First-principles data

According to LDA, AgSO3 [P21/m] has a hole mass (harmonic mean over directions) of 1.516 m_e. At the optB88-vdW level, NaLi<sub>2</sub>AgI<sub>4</sub> (sodium lithium silver iodide) [I-42m] (remark: doubtful) shows a hole mass (harmonic mean over directions) of 1.060 m_e. According to PBEsol, InBiS<sub>2</sub> (indium bismuth sulfide) [R3m] has a hole mass (harmonic mean over directions) of 0.225 m_e, a shear modulus (Hill average) of 15.23 GPa, a Young's modulus (Hill average) of 39.92 GPa, an elastic constant C11 of 60.88 GPa and an elastic constant C12 of 26.24 GPa. At the AM05 level, CsC4N3 [P-1] shows a hole mass (harmonic mean over directions) of 3.823 m_e. According to r²SCAN, Li<sub>2</sub>RhO<sub>2</sub>F [P-3m1] (remark: doubtful) has a hole mass (harmonic mean over directions) of 5.349 m_e. At the r2SCAN+D3(BJ)-ATM level, Li4TiSnO6 [C2/m] shows a hole mass (harmonic mean over directions) of 1.390 m_e and a highest zone-centre vibration of the computed cell of 699.7 cm⁻¹. At the HSE06 level, PbMg<sub>2</sub>H<sub>6</sub> (lead magnesium hydride) [P4/mmm] (remark: doubtful) shows a hole mass (harmonic mean over directions) of 0.282 m_e. According to r²SCAN, Ag<sub>3</sub>AuSe<sub>2</sub> (silver gold selenide) [R-3c] has a hole mass (harmonic mean over directions) of 0.381 m_e.